formula & space group & case & theory & remark & result \\
\hline
GaAlB$_{2}$N$_{4}$ & Cm, No. 8 & - & PBEsol & - & lowest optical phonon frequency at Γ (imaginary shown as negative) 188.5 1/cm; average ε$_{∞}$ 5.154; long-wavelength refractive index n$_{∞}$ averaged over polarisation directions 2.270 \\
InGaAlP3 & P3m1 & neutral In vacancy, 24-atom cell, from the pure elements & PBEsol & doubtful & E$_{form}$ 3.58 eV \\
orthorhombic TiNiSi & Pnma, No. 62 & Sn dopant on a Si site, sublattice concentration 1/8 & r2SCAN & doubtful: it includes the strain energy of another functional's geometry & ΔE$_{sub}$ 2.03 eV \\
BiSbSe3 & Pnma & (100) surface, 17.4 Å film & PBEsol & - & ionization potential (IP) 5.25 eV \\